Compound; Case; Functional; Remark; Result
isolated neutral Al–Ar diatomic system; most stable electronic state found, E = 0 for the dissociated atoms; scalar-relativistic LDA; not checked against measurements; "interaction energy (0.125 Å apart) 11690.7 eV; interaction energy (0.15 Å apart) 8542.3 eV; interaction energy (0.2 Å apart) 4943.1 eV; interaction energy (0.25 Å apart) 3105.0 eV; interaction energy (0.3 Å apart) 2096.7 eV; interaction energy (0.35 Å apart) 1509.6 eV"
isolated neutral B–Mg diatomic system; most stable electronic state found, E = 0 for the dissociated atoms; scalar-relativistic CCSD(T); not checked against measurements; "interaction energy (0.7 Å apart) 70.26 eV; interaction energy (0.8 Å apart) 46.20 eV; interaction energy (0.9 Å apart) 32.13 eV; interaction energy (1 Å apart) 23.23 eV; interaction energy (1.1 Å apart) 17.06 eV; interaction energy (1.2 Å apart) 12.44 eV"
isolated neutral Ar–Nb diatomic system; most stable electronic state found, E = 0 for the dissociated atoms; scalar-relativistic PBE0; not checked against measurements; "interaction energy (2 Å apart) 2.266 eV; interaction energy (2.2 Å apart) 0.841 eV; interaction energy (2.4 Å apart) 0.280 eV; interaction energy (2.6 Å apart) 0.086 eV; interaction energy (2.8 Å apart) 0.030 eV"
an isolated pair of neutral Ar and Kr atoms; lowest electronic state found, relative to the separate atoms; scalar-relativistic LDA; the same calculation in r2SCAN missed its lab check on noble gases' repulsion below 80 eV; "interaction energy (1.1 Å apart) 91.04 eV; interaction energy (1.2 Å apart) 62.96 eV; interaction energy (1.3 Å apart) 45.28 eV; interaction energy (1.4 Å apart) 33.92 eV; interaction energy (1.5 Å apart) 25.54 eV; interaction energy (1.6 Å apart) 18.97 eV"
isolated neutral Cd–Cd diatomic system; most stable electronic state found, E = 0 for the dissociated atoms; scalar-relativistic LDA; not checked against measurements; "interaction energy (0.8 Å apart) 637.6 eV; interaction energy (0.9 Å apart) 402.3 eV; interaction energy (1 Å apart) 260.4 eV; interaction energy (1.1 Å apart) 171.1 eV; interaction energy (1.2 Å apart) 113.2 eV; interaction energy (1.3 Å apart) 74.63 eV"
isolated neutral Al–Sn diatomic system; most stable electronic state found, E = 0 for the dissociated atoms; scalar-relativistic MP2; not checked against measurements; "interaction energy (0.6 Å apart) 714.1 eV; interaction energy (0.7 Å apart) 444.2 eV; interaction energy (0.8 Å apart) 277.4 eV; interaction energy (0.9 Å apart) 171.2 eV; interaction energy (1 Å apart) 107.7 eV; interaction energy (1.1 Å apart) 69.49 eV"
isolated neutral Mn–Xe diatomic system; most stable electronic state found, E = 0 for the dissociated atoms; scalar-relativistic ωB97M-V; not checked against measurements; "interaction energy (3.5 Å apart) 0.087 eV; interaction energy (3.75 Å apart) 0.026 eV"
an isolated pair of neutral Mo and Ag atoms; lowest electronic state found, relative to the separate atoms; scalar-relativistic r²SCAN; not checked against measurements; "interaction energy (0.7 Å apart) 960.9 eV; interaction energy (0.8 Å apart) 561.0 eV; interaction energy (0.9 Å apart) 334.2 eV; interaction energy (1 Å apart) 205.6 eV; interaction energy (1.1 Å apart) 130.1 eV; interaction energy (1.2 Å apart) 84.03 eV"
isolated neutral B–Hf diatomic system; most stable electronic state found, E = 0 for the dissociated atoms; scalar-relativistic PBE0; not checked against measurements; "interaction energy (0.45 Å apart) 771.6 eV; interaction energy (0.5 Å apart) 561.1 eV; interaction energy (0.6 Å apart) 314.8 eV"
an isolated pair of neutral Ne and Ta atoms; lowest electronic state found, relative to the separate atoms; scalar-relativistic LDA; "not checked against measurements; lacks spin-orbit coupling, which matters here"; "interaction energy (1.4 Å apart) 12.05 eV; interaction energy (1.5 Å apart) 7.481 eV; interaction energy (1.6 Å apart) 4.668 eV; interaction energy (1.8 Å apart) 1.774 eV; interaction energy (2 Å apart) 0.658 eV; interaction energy (2.2 Å apart) 0.260 eV"
isolated neutral Sc–Cr diatomic system; most stable electronic state found, E = 0 for the dissociated atoms; scalar-relativistic Hartree-Fock; not checked against measurements; "interaction energy (1.8 Å apart) 4.954 eV; interaction energy (2 Å apart) 3.189 eV"
isolated neutral Na–Zr diatomic system; most stable electronic state found, E = 0 for the dissociated atoms; scalar-relativistic Hartree-Fock; not checked against measurements; "interaction energy (0.2 Å apart) 8363.4 eV; interaction energy (0.25 Å apart) 5214.2 eV; interaction energy (0.3 Å apart) 3401.8 eV; interaction energy (0.35 Å apart) 2322.8 eV; interaction energy (0.4 Å apart) 1655.4 eV; interaction energy (0.45 Å apart) 1221.1 eV"